Computed values

Within r²SCAN, a (101)-oriented surface of hafnium niobium germanide (Hf4NbGe4) (Pnma, no. 62) is found to have a work function of 4.2 eV.
barium lanthanum telluride (BaLa3Te4) (Cmmm, no. 65) was studied in r2SCAN+rVV10, where its ratio of the second-greatest to the greatest of the three principal plasma energies equals 0.98, its share of sunlight that a flat surface absorbs equals 59 % and its plasmonic quality −ε1/ε2 at 300 nm equals 0.00.
PtCu2Y2Sr2BaO10 (C2/m, no. 12) (temperature: 300, grain: 50) was studied in r2SCAN+U (remark: without scattering by spins), where its lattice thermal conductivity in its best direction at 300 K by the Boltzmann equation in r2SCAN+U equals 1.71 W/(m K), its mean lattice thermal conductivity with one isotope of each element at 300 K by the Boltzmann equation in r2SCAN+U equals 1.57 W/(m K), its lattice thermal conductivity along a at 300 K by the Boltzmann equation in r2SCAN+U equals 1.47 W/(m K), its lattice thermal conductivity along b at 300 K by the Boltzmann equation in r2SCAN+U equals 1.71 W/(m K) and its lattice thermal conductivity along c at 300 K by the Boltzmann equation in r2SCAN+U equals 1.64 W/(m K).
Within strained cells' levels (r2SCAN, without spin-orbit coupling), Cd2MgSe2S (Cmc21, no. 36) is found to have a holes' deformation potential of 1.4 eV.
barium indium aluminum telluride (BaInAlTe4) (P4/nbm, no. 125) was studied in r²SCAN, where its density equals 4.90 g/cm³, its energy above competing phases equals 0 meV/atom and its cohesive energy equals 3.48 eV/atom.
calcium hafnium oxide (Ca2Hf7O16) (R-3, no. 148) was studied in HSE06, where its formation energy equals -3.6 eV/atom.
Ca5Si2O8(SO4) (Pnma) was studied in r²SCAN, where its calculated band gap equals 5.1 eV.
Within r2SCAN+rVV10, Ta3Ni7 (P-1) is found to have a bulk modulus of 249 GPa.